Computed values

* Ti (P63/mmc), W migration by the vacancy mechanism, on Ti's site, paired with a vacancy of Ti: PBEsol on r2SCAN geometries (remark: not checked against measurements) solute-vacancy binding energy (positive if they attract) 0.11 eV
* isolated system of one neutral beryllium atom and one neutral cesium atom, zero of energy at infinitely separated atoms, lowest electronic state obtained: scalar-relativistic PBE0 (remark: not checked against measurements) interaction energy (0.4 Å apart) 905.3 eV, interaction energy (0.45 Å apart) 679.7 eV, interaction energy (0.5 Å apart) 518.5 eV, interaction energy (0.6 Å apart) 310.1 eV, interaction energy (0.7 Å apart) 193.2 eV, interaction energy (0.8 Å apart) 126.7 eV
* C2H6* → 2 CH3* on Hf/N-terminated HfN(100): r2SCAN+rVV10//rev-vdW-DF2 (remark: not checked against measurements; the program warned about an electronic state) reaction energy (each species adsorbed separately) -0.85 eV
* AlN, (C_N–B_Al) defect complex, most stable configuration of each charge state: r²SCAN (remark: not checked against measurements) relaxation volume (charge 0) -6.3 Å³, slope of the formation energy with tensile biaxial strain in the (001) plane (charge 0) 79 meV/%, slope of the formation energy with tensile strain under uniaxial stress along [100] (charge 0, minimum over orientations) 23 meV/%, slope of the formation energy with tensile strain under uniaxial stress along [100] (charge 0, maximum over orientations) 32 meV/%
* Langmuir–Hinshelwood step cyclo[CH2CH2CHCHCH2CHCHCH](a) + O(a) → cyclo[CCH2CH2CHCHCH2CHCH](a) + OH(a) over Rh(211): RPBE//rev-vdW-DF2 (remark: not checked against measurements) reaction energy (each species adsorbed separately) -0.33 eV
* Zr (P6_3/mmc), Ti_Zr: RPBE on r2SCAN geometries (remark: not checked against measurements) solution energy (against bulk Ti) 0.18 eV
* gaseous GaMe2(SiMe3), name: dimethyl(trimethylsilyl)gallium: B2GP-PLYP-D3(BJ)//ωB97X-D3(BJ) (remark: not checked against measurements) vertical ionization energy 8.22 eV, adiabatic ionization energy 7.38 eV, adiabatic electron affinity 0.16 eV, anion vertical detachment energy 0.83 eV
* Ge-H scission by H2O (aq., Ge(SiH3)2F-H cluster for SiGe), associative reaction in pure water with 3 more waters included explicitly: ωB97M-V/SMD//B3LYP-D4 (remark: this method missed its lab check) electronic energy of the reactant complex relative to the separated reactants -30.8 kJ/mol, electronic energy of the intermediate relative to the separated reactants (adduct) -31.5 kJ/mol, electronic energy of the second transition state relative to the separated reactants (Ge-H breaks and 4 H transfers) 99.8 kJ/mol, electronic energy of the product complex relative to the separated reactants -20.4 kJ/mol
* free-standing (111) slab of monoclinic (P21/c) ZrO2 with 5 cation layers, bare 2×1 slab: r2SCAN+rVV10 (remark: not checked against measurements) mean bond length of O bound to 2 cations (at the surface) 2.01 Å, mean Bader charge of O bound to 2 cations (at the surface) -1.26 e, mean bond length of O bound to 3 cations (at the surface) 2.16 Å, mean Bader charge of O bound to 3 cations (at the surface) -1.34 e, mean bond length of O bound to 4 cations (at the surface) 2.22 Å, mean Bader charge of O bound to 4 cations (at the surface) -1.35 e
* normal Si-Si bond with added sulfur near the Si(001)/SiO2 interface in model 2, 1.9 Å on the silicon side of interface no. 1: HSE (remark: one site in one model; the passivant doesn't stay bonded at the defect; the defect moves or rebonds away from this site; not checked against measurements) binding energy (positive if bound) relative to a free S atom (charge 0 before and after) 3.23 eV, binding energy (positive if bound) relative to a free S atom (Fermi level at the VBM of Si) 3.23 eV, binding energy (positive if bound) relative to a free S atom (Fermi level at mid-gap of Si) 3.23 eV, binding energy (positive if bound) relative to a free S atom (Fermi level at the CBM of Si) 3.23 eV
* a free-standing (10-10) film of 6 cation layers cut from wurtzite (P63mc) ZnO, 2×1 cell, with 1 × (O added as a peroxide) on each face per 34 Å² cell: r2SCAN+rVV10 (remark: not checked against measurements; the k-mesh can miss a band edge) ionisation energy (mean of both faces) 6.41 eV, electron affinity (mean of both faces) 5.71 eV, calculated band gap (counting any surface states) 0.71 eV
* gas-phase dissociative ionization e⁻ + AlH(iBu) → Al(iBu) + H⁺ + 2 e⁻: PBE0-D3(BJ)//ωB97X-D3(BJ) (remark: not checked against measurements) thermochemical threshold energy at 0 K 15.72 eV